chalcopyrite magnesium silicon nitride [No. 122] was studied in PBEsol, where its mass per unit volume equals 3.142 g/cc, its mean nearest-neighbour distance equals 1.840 Å, its a equals 4.611 Å, its unit-cell edge length c equals 7.995 Å and its shortest Mg nearest-neighbor distance equals 2.097 Å. Experimentally, MgSiN2 (Pna21) has a density of 3140 kg/m³ (ceramic, 300 K). Within PBE, In2AsPO8 [No. 5] is found to have a mass per unit volume of 4.349 g/cc, a mean nearest-neighbour distance of 1.716 Å, an a of 8.390 Å, a lattice constant b of 5.923 Å, a unit-cell edge length c of 7.169 Å and a cell angle beta (conventional cell) of 96.43 °. spinel silicon nitride (+0.5% biaxial strain parallel to (001)) was studied in PBE, where its mass per unit volume equals 3.920 g/cc, its mean nearest-neighbour distance equals 1.818 Å, its distance from silicon to the closest atom in its first coordination shell equals 1.791 Å, its maximum distance from Si to its first-shell neighbors equals 1.898 Å and its strain along the (001) plane normal equals -0.355 %. As measured, unstrained Si3N4 (γ, Fd-3m) has a density of 4 g/cm³. La2CrAlO6 [No. 148] was studied in PBE, where its mass per unit volume equals 6.509 g/cc, its mean nearest-neighbour distance equals 2.032 Å, its a equals 5.492 Å, its unit-cell edge length c equals 13.27 Å and its ⟨d⟩ from the Cr site to its 6 NNs equals 1.993 Å.